crystal  space group  theory  result
YScSe3  Pnma  r²SCAN  bulk modulus 67 GPa
ordered ZnSe0.25S0.75(210) surface  P-43m  r²SCAN+rVV10  surface energy 1.02 J/m2